First-principles data

amorphous InGaZnO4 (cooled at 3 K/ps), Zn atom (bonded to 5 O at 1.88 to 2.47 Å), defect-free, quenched sample 3 by r2SCAN (remark: such values missed their lab check; a learned potential made the glass) -> ⁶⁷Zn NQCC (C_Q) -26.9 MHz, asymmetry parameter of the nuclear quadrupole interaction 0.32